InAl₃As₄ in #215, Al-site Ca, alloy with ordered site occupancies
functional: HSE06 hybrid DFT
distance between Ca and its nearest neighbor As in the 0 charge state: 2.77 Å
displacement of Ca from the lattice site in charge state 0: 0.33 Å
distance between Ca and its nearest neighbor As in the -1 charge state: 2.75 Å
displacement of Ca from the lattice site in charge state -1: 0.03 Å